Simulation summary

The titanium–lithium complex (Ti_Hf–Liᵢ) in monoclinic HfO₂ (ground-state configuration in each charge state) was studied in r²SCAN (remark: not checked against measurements), where its V_rel (q = 0) equals 0.0 Å^3.
Within r²SCAN, the carbon–vacancy complex (C_N–V_N) in sinoite (Si₂N₂O) (in the lowest-energy configuration along its migration path) (remark: a rival form or path lies close; not checked against measurements) is found to have a V_rel (q = 0) of 1.8 Å^3.
Molybdenum in an interstitial position (Moᵢ) in rutile GeO₂ (P4₂/mnm, #136) (in the lowest-energy configuration along its migration path) was studied in HSE (remark: a rival form or path lies close; not checked against measurements), where its relaxation volume at charge +2, Fermi level at the top of the valence band equals 30.6 Å^3 and its V_rel (q = +2, E_F = CBM) equals 47.5 Å^3.
Within HSE, the calcium–hafnium complex (Ca_Ga–Hf_Ga) in β-Ga₂O₃ (C2/m, #12) (ground-state configuration in each charge state) (remark: not checked against measurements) is found to have a relaxation volume at charge +1, Fermi level at the top of the valence band of 21.4 Å^3 and a V_rel (q = +1, E_F = CBM) of 28.8 Å^3.
Pd on Ta's site next to a vacancy of Ta in Ta (Im-3m) (in the lowest form on its migration path) was studied in r²SCAN (remark: the same calculation in PBEsol missed its lab check), where its relaxation volume equals -12.1 Å^3.
Within GGA-PBEsol, substitutional iron (Fe_Nb) in bcc Nb (remark: this method missed its lab check) is found to have a relaxation volume of -8.1 Å^3.
The boron–gallium complex (B_C–Ga_Si) in 4H-SiC (P6₃mc, #186) (ground-state configuration in each charge state) was studied in DD-r2SCAN (remark: the pair may not be bound; not checked against measurements), where its relaxation volume at charge -2, Fermi level at the top of the valence band equals 9.8 Å^3, its V_rel (q = -2, E_F = CBM) equals 8.8 Å^3, its dE_f/dε_∥ ((001) biaxial strain, tension positive, charge state -2, E_F = E_VBM) equals -194 meV/%, its strain derivative of the defect formation energy for uniaxial stress along [100] (tensile strain positive), charge state -2, E_F at the VBM, minimum over defect orientations equals -82 meV/% and its maximum strain derivative of the defect formation energy over orientations, uniaxial tension along [100], charge state -2, Fermi level at the VBM equals -75 meV/%.
The gold–nitrogen complex (Au_Si–N_Si) in diamond cubic Si (Fd-3m, #227) (ground-state configuration in each charge state) was studied in DD-r2SCAN, where its relaxation volume at charge +1, Fermi level at the top of the valence band equals -18.2 Å^3, its V_rel (q = +1, E_F = CBM) equals -20.9 Å^3, its lowest (most negative or least positive) strain derivative of the formation energy among defect orientations, (001) biaxial tension, charge state +1, Fermi level at the valence band maximum equals 92 meV/%, its maximum dE_f/dε over defect orientations for biaxial tensile strain in the (001) plane, q = +1, E_F at the VBM equals 167 meV/%, its strain derivative of the defect formation energy for uniaxial stress along [110] (tensile strain positive), charge state +1, E_F at the VBM, minimum over defect orientations equals -4 meV/% and its maximum strain derivative of the defect formation energy over orientations, uniaxial tension along [110], charge state +1, Fermi level at the VBM equals 160 meV/%.
The beryllium–nitrogen complex (Be_C–N_C) in diamond (C) (ground-state configuration in each charge state) was studied in DD-r2SCAN, where its relaxation volume at charge +1, Fermi level at the top of the valence band equals 3.6 Å^3, its V_rel (q = +1, E_F = CBM) equals 4.4 Å^3, its dE_f/dε_∥ ((001) biaxial strain, tension positive, charge state +1, E_F = E_VBM) equals -187 meV/%, its strain derivative of the defect formation energy for uniaxial stress along [110] (tensile strain positive), charge state +1, E_F at the VBM, minimum over defect orientations equals -121 meV/% and its maximum strain derivative of the defect formation energy over orientations, uniaxial tension along [110], charge state +1, Fermi level at the VBM equals -64 meV/%.
Diffusion of interstitial fluorine in trigonal V₂N (P-31m, #162) (rate-limiting transition state for 3D diffusion, F with 5 V and 3 N neighbors) was studied in r²SCAN (remark: rough, from a coarse k-mesh), where its relaxation volume equals 11.1 Å^3.
The strontium–tantalum complex (Sr_Zr–Ta_Zr) in monoclinic ZrO₂ (ground-state configuration in each charge state) was studied in DD-r2SCAN (remark: not checked against measurements), where its relaxation volume at charge -2, Fermi level at the top of the valence band equals 11.6 Å^3 and its V_rel (q = -2, E_F = CBM) equals 11.0 Å^3.
Within DD-r2SCAN, C on O's site next to Ti on Hf's site in HfZrO4 (Pc) (an ordered alloy, in its lowest form at each charge) (remark: not checked against measurements) is found to have a relaxation volume at charge +2, Fermi level at the top of the valence band of -0.2 Å^3, a V_rel (q = +2, E_F = CBM) of 4.2 Å^3, a dE_f/dε_∥ ((001) biaxial strain, tension positive, charge state +2, E_F = E_VBM) of 6 meV/% and a ∂E_form/∂ε for [100] uniaxial loading with free lateral relaxation, tensile strain positive, charge +2, Fermi energy at the VBM of 15 meV/%.
Within r²SCAN, the scandium–hydrogen complex (Sc_Al–Hᵢ) in wurtzite AlN (ground-state configuration in each charge state) (remark: not checked against measurements) is found to have a relaxation volume at charge -1, Fermi level at the top of the valence band of 10.6 Å^3, a V_rel (q = -1, E_F = CBM) of 3.9 Å^3, a dE_f/dε_∥ ((001) biaxial strain, tension positive, charge state -1, E_F = E_VBM) of -304 meV/%, a strain derivative of the defect formation energy for uniaxial stress along [100] (tensile strain positive), charge state -1, E_F at the VBM, minimum over defect orientations of -118 meV/% and a maximum strain derivative of the defect formation energy over orientations, uniaxial tension along [100], charge state -1, Fermi level at the VBM of -90 meV/%.
Iridium in an interstitial position (Irᵢ) in zinc-blende GaAs (ground-state configuration in each charge state) was studied in DD-r2SCAN (remark: the spin is unsure), where its relaxation volume at charge +1, Fermi level at the top of the valence band equals 19.8 Å^3, its V_rel (q = +1, E_F = CBM) equals 37.9 Å^3, its lowest (most negative or least positive) strain derivative of the formation energy among defect orientations, (001) biaxial tension, charge state +1, Fermi level at the valence band maximum equals -134 meV/%, its maximum dE_f/dε over defect orientations for biaxial tensile strain in the (001) plane, q = +1, E_F at the VBM equals -50 meV/%, its strain derivative of the defect formation energy for uniaxial stress along [110] (tensile strain positive), charge state +1, E_F at the VBM, minimum over defect orientations equals -94 meV/% and its maximum strain derivative of the defect formation energy over orientations, uniaxial tension along [110], charge state +1, Fermi level at the VBM equals 4 meV/%.
Within GGA-PBEsol, bromine in an interstitial position (Brᵢ) in bromellite (BeO) (in the lowest-energy configuration along its migration path) (remark: a rival form or path lies close; not checked against measurements) is found to have a relaxation volume at charge +1, Fermi level at the top of the valence band of 26.0 Å^3 and a V_rel (q = +1, E_F = CBM) of 33.7 Å^3.
A lead-on-zinc substitution (Pb_Zn) in zinc-blende ZnS (ground-state configuration in each charge state) was studied in DD-r2SCAN (remark: not checked against measurements), where its relaxation volume at charge +2, Fermi level at the top of the valence band equals 22.2 Å^3, its V_rel (q = +2, E_F = CBM) equals 42.0 Å^3, its dE_f/dε_∥ ((001) biaxial strain, tension positive, charge state +2, E_F = E_VBM) equals -89 meV/% and its ∂E_form/∂ε for [110] uniaxial loading with free lateral relaxation, tensile strain positive, charge +2, Fermi energy at the VBM equals -45 meV/%.